trigonal VSn$_2$Pt$_2$Se$_{10}$ (space group P$\bar{3}$m1) was studied in TASK, where its magnetic moment per atom equals 0.08 μB per atom.
Within SOGGA, tetragonal Cs$_2$CrClBr$_5$ (space group I4mm) (+2.4% biaxial strain in the (001) plane, other dimensions held) is found to have a magnetic moment per atom of 0.23 μB per atom.
Within r2SCAN, rhombohedral CrP$_2$Se$_6$ (space group R3) is found to have a magnetic moment per atom of 0.22 μB per atom.
Within revTPSS, orthorhombic MnFeCo$_2$Ni$_4$ (space group Pmm2) (-4.5% biaxial strain in the (001) plane) is found to have a magnetic moment per atom of 1.45 μB per atom.
trigonal MoReS$_3$Se (space group P3m1) (at 6 GPa) was studied in LDA, where its magnetic moment per atom equals 0.00 μB per atom.
Within PBEsol, monoclinic InMnI$_3$ (space group C2/m) is found to have a magnetic moment per atom of 1.00 μB per atom.
Within OFR2, trigonal BaMoAsO$_6$ (space group P$\bar{3}$1m) is found to have a magnetic moment per atom of 0.11 μB per atom.
cubic Pb$_2$CrWO$_6$ (space group Fm$\bar{3}$m) (+1.6% uniaxial strain along [110], other dimensions held) was studied in r2SCAN, where its magnetic moment per atom equals 0.20 μB per atom.